Calculated properties

compound & space group & system & functional & remark & result \\
\hline
ordered CuIn$_{0.5}$Al$_{1.5}$ & Fmm2 & - & GGA-PBE & - & theoretical energy band gap 0.00 eV \\
NaFeO2 & C2/m & Zn substituting for Na, 1 in 8 & r²SCAN & doubtful: the moment doesn't fit the electron count, so bands are partly filled on this k-mesh & net spin magnetic moment per cell 0.884 μB; largest local spin magnetic moment μ$_{spin}$ 4.063 μB \\
ordered In$_{0.25}$Ga$_{0.75}$As$_{0.5}$Sb$_{0.5}$ & P3m1 & neutral arsenic-site vacancy (next to 4 Ga), biaxially strained by +1.6% in the (0001) plane, cell of 32 atoms & PW91 & doubtful & net spin magnetic moment per cell 0.316 μB; largest local spin magnetic moment μ$_{spin}$ 0.023 μB \\
VCu$_{3}$Se$_{2}$S$_{2}$ & Cmm2 & - & GGA-PBEsol & - & enthalpy of mixing ΔH$_{mix}$ from the P$\bar{4}$3m end members Cu$_{3}$VSe$_{4}$ and Cu$_{3}$VS$_{4}$ -2.885 meV per atom \\
ordered In$_{0.5}$Ga$_{0.5}$S$_{0.25}$Se$_{0.75}$ & P3m1 & substitutional lead impurity at the indium site (next to 1 Ga and 3 S), 12.5% Pb doping & PBE+D3(BJ) & - & lattice constant a 3.882 Å; cell parameter along the c axis 16.36 Å; doped-site bond distance d$_{avg}$, averaged over the 4 nearest neighbours 2.725 Å; change in cell volume per atom 1.881 % \\
rutile-type SiO$_{2}$ & - & substitutional nitrogen impurity at the oxygen site, 1/16 substitution & GGA-PBEsol & - & substitutional energy 4.62 eV \\
TaNbAsP & Imm2 & (010) surface, 8.5 Å film & GGA-PBEsol & - & nearest-neighbor distance averaged over all atoms 2.508 Å; film thickness t from the outermost nuclear positions 7.036 Å; shortest interatomic distance 2.455 Å \\
PaSO & F$\bar{4}$3m & - & MACE-MPA-0 (machine-learned potential) & doubtful: the cell and its end members may not have kept one structure & enthalpy of mixing ΔH$_{mix}$ from the Fm$\bar{3}$m end members PaO$_{2}$ and PaS$_{2}$ 471.0 meV per atom \\
CaBa$_{2}$F$_{6}$ & P$\bar{3}$m1 & - & PET-MAD-S 1.6 (machine-learned potential) & - & average volume per atom 17.7 A^3/atom \\
ordered HgS$_{0.5}$Se$_{0.5}$ & P3m1 & (11$\bar{2}$0) surface, film thickness 4.3 Å & GGA-PBEsol & - & electron affinity χ 4.08 eV \\
Zn$_{3}$MnS$_{4}$ & Pm$\bar{3}$m & - & LDA & - & incompressibility 100 GPa \\
AuZr$_{2}$ & I4/mmm & (100) surface, film thickness 5.0 Å & r²SCAN & - & work function φ 3.61 eV \\
InAlO$_{3}$ & R3c & (11$\bar{2}$0) surface, film thickness 5.2 Å & WC & - & electron affinity χ 4.76 eV \\
ordered Ba$_{2}$Hf$_{0.5}$Zr$_{0.5}$PbO$_{6}$ & I4/mmm & - & GGA-PBEsol & - & D$_{calc}$ 7.879 g/cm^3; nearest-neighbor distance averaged over all atoms 2.264 Å; lattice constant a 5.975 Å; cell parameter along the c axis 16.83 Å; average bond length from Zr to its 6 closest atoms 2.098 Å; average bond length from Hf to its 6 closest atoms 2.086 Å \\
Sb$_{6}$SSe$_{4}$Te$_{4}$ & Cm & - & HSE06@PBE & - & theoretical largest spacing between adjacent energy levels near the Fermi level 0.462 eV; theoretical occupied-unoccupied gap 0.462 eV \\
W$_{3}$S$_{5}$Te & Cm & - & PBE+D3(BJ) & - & average volume per atom 18.8 A^3/atom \\